Simulation summary

Formula, System, Method, Remark, Result
α-cristobalite SiO2(101) with 4.9 single silanols per nm², "reaction O-H* + O-BCl2* → (O)2BCl* + HCl (later ligand exchange; following O-H* + BCl3 → O-BCl2* + HCl; the grafted B is bonded to one O of the surface), 1.63 nm² cell", transition-state theory on ωB97M-V//r2SCAN+rVV10 with a CCSD(T) cluster correction, r2SCAN+rVV10 missed its lab check on barriers, "log10 of the rate coefficient for crossing the barrier, in s⁻¹, at 100 °C -0.8; log10 of the rate coefficient for crossing the barrier, in s⁻¹, at 200 °C 1.6; log10 of the rate coefficient for crossing the barrier, in s⁻¹, at 300 °C 3.2; log10 of the rate coefficient for crossing the barrier, in s⁻¹, at 400 °C 4.2"
"Si(001)-(2×1):H surface, apart from the reacting sites", "reaction Cl* + H* → HCl(g) (recombinative desorption; both atoms leave one Si atom) with both atoms from the first of two neighbouring top atoms that aren't dimerised (SiH-Cl and GeH-H), 2.36 nm² cell", transition-state theory on ωB97M-V//r2SCAN+rVV10 with a CCSD(T) cluster correction, r2SCAN+rVV10 missed its lab check on barriers, "log10 of the rate coefficient for crossing the barrier, in s⁻¹, at 400 °C -7.8; log10 of the rate coefficient for crossing the barrier, in s⁻¹, at 600 °C -2.8; log10 of the rate coefficient for crossing the barrier, in s⁻¹, at 800 °C 0.3; log10 of the rate coefficient for crossing the barrier, in s⁻¹, at 1000 °C 2.5"
H-terminated Si0.5Ge0.5(100)-(2×1) with one H per dimer atom, "etch step (*Si)2SiF2 + HF(g) + H2O(g) → (*Si)SiF3 + *SiH + H2O(g) (HF breaking the Si-Si back bond, with H2O as the proton's relay; once the site has reacted with 1 HF), at the Si that starts bonded to F at 1.60, F at 1.61, Si at 2.34 and Si at 2.35 Å, whose 2.35 Å bond breaks, 1.22 nm² cell", transition-state theory on HSE06-D3(BJ)//r2SCAN+rVV10 with a ωB97M-V cluster correction, r2SCAN+rVV10 missed its lab check on barriers; one random arrangement of the alloy, log₁₀ of the surface reaction rate constant k (s⁻¹) from the adsorbed state at 25 °C -11.7; log₁₀ of the surface reaction rate constant k (s⁻¹) from the adsorbed state at 250 °C -2.0; log₁₀ of the surface reaction rate constant k (s⁻¹) from the adsorbed state at 600 °C 3.0